{"compound": "ZrCo2Zn", "space_group": "Fm-3m", "method": "r2SCAN", "net magnetization [μB/atom]": 0.0}
{"compound": "Ca3YSb3", "space_group": "C2", "method": "r²SCAN+rVV10", "net magnetization [μB/atom]": 0.0}
{"compound": "Li2RuO4", "space_group": "Pc", "method": "r2SCAN", "net magnetization [μB/atom]": 0.0}
{"compound": "Sr2CoO3F", "space_group": "I4mm", "method": "r²SCAN+rVV10", "net magnetization [μB/atom]": 0.0}
{"compound": "LiAlTiO4", "space_group": "Pmc21", "method": "r²SCAN+rVV10", "net magnetization [μB/atom]": 0.0}
{"compound": "EuSO4", "space_group": "P21/m", "method": "r2SCAN", "net magnetization [μB/atom]": 1.2}
{"compound": "Ag2WO4", "space_group": "Pbam", "method": "r²SCAN+rVV10", "net magnetization [μB/atom]": 0.0}
{"compound": "Y3AgRh2Te4", "space_group": "I-42d", "method": "r²SCAN+rVV10", "net magnetization [μB/atom]": 0.0}